{"formula": "wurtzite GaN", "sg": "P63mc", "case": "Ge on N's site, charge +2, spin 3/2, about C3v symmetry, nucleus: Ga with 4 N at 1.92 to 1.96 Å, 5.0 Å from the atom with the most spin, mean of 6 alike", "xc": "r2SCAN on HSE06 geometries", "remark": "the isotropic part lacks core polarization; in a test radical the isotropic part was over 25% off the all-electron value", "gallium-69 contact hyperfine constant [MHz]": 3.48, "⁶⁹Ga anisotropic hyperfine parameter b (A∥ = a + 2b) [MHz]": 1.49}